First-principles data

## CuCdO4H4 [Pm]
HSE results
calculated E_g (direct): 3.61 eV